Simulation summary

## Sr2Ca2Sb2O [No. 139]
GW (G0W0@r2SCAN) results
calculated energy gap: 1.94 eV

## TiPd4Pt3 [No. 71]
DFT-r2SCAN results
bulk modulus B0: 215 GPa